Simulation summary

According to SevenNet-l3i5+D3(BJ) (machine-learned potential), Bi3SbO4Br4 (space group I4mm, No. 107) has a bulk modulus B of 37 GPa.

According to EAM (force field), L12 PdAu3 (space group Pm-3m, No. 221) has a bulk modulus B of 174 GPa.

At the PET-OMat-S (machine-learned potential) level, W3Pd3SiGe2 (space group P-6, No. 174) shows a bulk modulus B of 192 GPa.

At the SevenNet-l3i5 (machine-learned potential) level, Zn2CdMn3Te6 (space group P312, No. 149) (remark: not the ground state) shows a bulk modulus B of 46 GPa.

According to PET-OMat-S+D3(BJ) (machine-learned potential), ZB gallium monoarsenide has a bulk modulus B of 66 GPa. Experiment gives GaAs (F-43m) a bulk modulus of 77 GPa (zincblende).

At the MACE-MPA-0 (machine-learned potential) level, ZrSnGeSiO8 (space group I-4, No. 82) shows a bulk modulus B of 191 GPa.

According to DFT (PBEsol), Mn2ZnS3 (space group Immm) (remark: not the ground state) has a bulk modulus B of 67 GPa.

According to r2SCAN+D3(BJ), SrZnOS (space group Cmcm) has a bulk modulus B of 77 GPa.

At the DFT (PBE) level, YNiSb (space group F-43m) shows a bulk modulus B of 91 GPa.

According to MACE-MPA-0 (machine-learned potential), HfSnGeSiO8 (space group Imm2, No. 44) has a bulk modulus B of 195 GPa.

According to SevenNet-0+D3(BJ) (machine-learned potential), Bi4Sb4S6Te5Se (space group Pm) has a bulk modulus B of 42 GPa.

At the DFT (PBEsol) level, In3GaSb4 (space group Amm2, No. 38) shows a bulk modulus B of 44 GPa.